DFT results

At the r2SCAN meta-GGA level, YUSi (P4/nmm, no. 129) shows a mass per unit volume of 8.74 g/cc, an E_coh per atom of 5.27 eV/atom and a DOS(E_F) of 0.818 per eV per atom. At the r2SCAN meta-GGA level, HfMoGe (Pnma, no. 62) shows a mass per unit volume of 11.25 g/cc, an E_hull (compound itself excluded from the hull) of -41 meV per atom, an E_coh per atom of 5.88 eV/atom and a DOS(E_F) of 0.36 per eV per atom. According to r2SCAN meta-GGA, caesium magnesium fluoride (CsMgF3) (Pm-3m, no. 221) has a mass per unit volume of 4.82 g/cc, an E_hull (compound itself excluded from the hull) of 48 meV per atom and an E_coh per atom of 4.46 eV/atom. At the r2SCAN+rVV10 level, TlHf2Te4 (P-3m1) (no spin) shows a mass per unit volume of 8.36 g/cc, an E_coh per atom of 4.51 eV/atom and a DOS(E_F) of 0.421 per eV per atom. According to r2SCAN+rVV10, CsAg3MgTe3 (Pmm2, no. 25) has a mass per unit volume of 6.01 g/cc and an E_coh per atom of 3.03 eV/atom. According to r2SCAN+rVV10, InGaS3 (Cmc21) has a mass per unit volume of 4.18 g/cc, an E_hull (compound itself excluded from the hull) of -9 meV per atom and an E_coh per atom of 3.78 eV/atom. At the GGA-PBE level, heazlewoodite (trinickel disulphide) shows a mass per unit volume of 5.91 g/cc, an E_hull (compound itself excluded from the hull) of -56 meV per atom, an E_coh per atom of 4.45 eV/atom and a DOS(E_F) of 0.42 per eV per atom. Measurements on Ni3S2 (R32) find a density of 5.87 g/cm³ (hexagonal, 298 K) and a cohesive energy of 4.3 eV per atom. According to r2SCAN+rVV10, ThIr3Sn2 (P6/mmm, no. 191) has a mass per unit volume of 14.72 g/cc, an E_hull (compound itself excluded from the hull) of 183 meV per atom, an E_coh per atom of 6.43 eV/atom and a DOS(E_F) of 0.41 per eV per atom. At the r2SCAN meta-GGA level, Li3(SO4)Br (P6_3mc, no. 186) shows a mass per unit volume of 2.72 g/cc, an E_hull (compound itself excluded from the hull) of 19 meV per atom and an E_coh per atom of 4.22 eV/atom. According to r2SCAN meta-GGA, CaThN2 (I4_1/amd, no. 141) has a mass per unit volume of 7.44 g/cc, an E_hull (compound itself excluded from the hull) of -172 meV per atom and an E_coh per atom of 6.04 eV/atom. According to GGA-PBEsol, Sc4Sn2C (I4/mmm) has a mass per unit volume of 4.96 g/cc and a DOS(E_F) of 0.09 per eV per atom. According to r2SCAN meta-GGA, thulium disulfide (TmS2) (P2_1/c, no. 14) has a mass per unit volume of 6.66 g/cc and an E_hull (compound itself excluded from the hull) of 49 meV per atom. At the r2SCAN+rVV10 level, Ag2ICl (R-3m) shows a mass per unit volume of 6.47 g/cc, an E_hull (compound itself excluded from the hull) of 24 meV per atom and an E_coh per atom of 2.72 eV/atom. At the r2SCAN+rVV10 level, Sr(OH)2 (Pnma) shows a mass per unit volume of 3.55 g/cc, an E_hull (compound itself excluded from the hull) of -55 meV per atom and an E_coh per atom of 4.48 eV/atom. At the r2SCAN meta-GGA level, NbIBr (F-43m, no. 216) shows a mass per unit volume of 6.17 g/cc, an E_hull (compound itself excluded from the hull) of 94 meV per atom and an E_coh per atom of 3.75 eV/atom. At the r2SCAN meta-GGA level, PbO2 (Pnma) shows a mass per unit volume of 8.99 g/cc and an E_coh per atom of 3.73 eV/atom. As measured, PbO2 (P42/mnm) has a cohesive energy of 970.7 kJ/mol (standard enthalpy of atomisation at 298 K). As measured, PbO2 (β, P42/mnm) has a density of 9.375 g/cm³ (single crystal). At the r2SCAN meta-GGA level, ZrOsP (P-62m, no. 189) shows a mass per unit volume of 11.27 g/cc, an E_hull (compound itself excluded from the hull) of 26 meV per atom, an E_coh per atom of 6.74 eV/atom and a DOS(E_F) of 0.67 per eV per atom. According to r2SCAN meta-GGA, half-Heusler ZrNiSi has a mass per unit volume of 6.08 g/cc and an E_coh per atom of 5.88 eV/atom. According to r2SCAN meta-GGA, LuGG (Lu3Ga5O12) (Ia-3d, no. 230) has a mass per unit volume of 7.85 g/cc, an E_hull (compound itself excluded from the hull) of -24 meV per atom and an E_coh per atom of 5.85 eV/atom. According to GGA-PBEsol, LaNi3Zn2 (P6/mmm, no. 191) has a mass per unit volume of 8.28 g/cc and a DOS(E_F) of 0.47 per eV per atom. According to r2SCAN meta-GGA, Cs3NaW2O8 (P-4, no. 81) has a mass per unit volume of 4.23 g/cc, an E_hull (compound itself excluded from the hull) of 64 meV per atom and an E_coh per atom of 5.29 eV/atom. At the r2SCAN+rVV10 level, NiSbSe (P2_13, no. 198) shows a mass per unit volume of 7.69 g/cc, an E_hull (compound itself excluded from the hull) of -28 meV per atom, an E_coh per atom of 3.80 eV/atom and a DOS(E_F) of 0.45 per eV per atom. According to r2SCAN+rVV10, LuPdPb (F-43m) has a mass per unit volume of 11.43 g/cc, an E_hull (compound itself excluded from the hull) of 27 meV per atom, an E_coh per atom of 4.77 eV/atom and a DOS(E_F) of 0.84 per eV per atom. At the r2SCAN meta-GGA level, diamond cubic Si (Fd-3m) shows a mass per unit volume of 2.31 g/cc, an E_hull (compound itself excluded from the hull) of 0 meV per atom and an E_coh per atom of 4.67 eV/atom. Experimentally, it has a density of 2.33 g/cm³ (bulk) and a cohesive energy of 450 kJ/mol, or 4.66 eV per atom (heat of vaporisation).